Calculated properties

fluorinated (1̄11) surface of monoclinic ZrO₂ with 18.0 F atoms per nm², ligand transfer F* + SiHCl(CH3)2 → H* + SiFCl(CH3)2, which hands H to a top Zr atom (originally bonded to 5 F and 3 O), surface area of 1.33 nm² per cell by r²SCAN+rVV10 (remark: the starting site has a lower form; the surface is metastable, as it has a lower form) → Bader charge of the reacting Zr atom at the transition state 2.65 e, Bader charge of the reacting F atom at the transition state -0.84 e, Bader charge of the reacting Si atom at the transition state 3.00 e, Bader charge of the reacting H atom at the transition state -0.49 e